Calculated properties

According to ωB97X-D3(BJ), the gas-phase protolysis SiH2Br2 + H2 → SiH3Br + HBr has a ΔS‡ (298 K, 1 bar, singlet path, vs. separated reactants) of -111.6 J/(mol K) and a zero-point energy correction to the activation enthalpy from separated reactants (singlet pathway) of 10.8 kJ mol⁻¹. According to ωB97X-D3(BJ), the gas-phase abstraction MoH2(EtCp)2 + CH3 → MoH2(cyclo[C(CH2CH2)CHCHCHCH])(EtCp) + CH4 has an activation entropy ΔS‡ at 298 K and 1 bar for the doublet pathway from isolated reactants of -141.3 J/(mol K) and a zero-point energy of the doublet transition state relative to the separated reactants of -3.0 kJ mol⁻¹. At the ωB97M-V level, the gas-phase reaction HfCl3(OiPr) → HfHCl3 + Me2CO (remark: not checked against measurements; the saddle lies below the separated products) shows a Δ‡S (one step, 298 K, 1 bar) of -13 J/(mol K).